formula; case; functional; remark; initial-state Zn 1s core-level shift (CLS) from the mean Zn binding energy in the defect-free film [eV]; Zn 1s binding energy shift in the initial-state approximation, relative to the same atom without the defect [eV]
amorphous InGaZnO4 of low density (4.75 g/cm³); "Zn atom (neighbours O at 1.90, 1.93 and 1.97 Å; H at 1.82 Å; nearest metal Zn at 2.80 Å; 1.82 Å from the defect) at an O vacancy holding two H (charge 0; as two H on metals; the missing O was bonded to 1 In and 3 Zn; nearest metals Zn at 1.8 Å, In at 1.9 Å, Zn at 2.0 Å, Zn at 3.2 Å and Zn at 3.2 Å)"; r2SCAN meta-GGA; "not checked against measurements; a learned potential made the glass; includes a lasting rearrangement of the glass; with the core hole its sign may differ"; 0.45; 0.86